Computed values

formula	space group	theory	number of 3p electrons per aluminum atom in filled states	barycentre of the filled part of the Al 3p band referenced to the Fermi energy [eV]
HfZrZn2Al	Amm2	r²SCAN	2.6	-2.65